DFT results

adsorbed atomic Mo on Si-terminated Mo3Si(110) precovered with 5.9 × 10¹⁴ F atoms/cm², 1.35 nm² cell; r²SCAN+rVV10//rev-vdW-DF2 (remark: the same calculation in rev-vdW-DF2 missed its lab check on clean surfaces); formation energy (against Mo(s)): 1.31 eV; change in adsorption energy from the clean surface (positive if weaker): 0.05 eV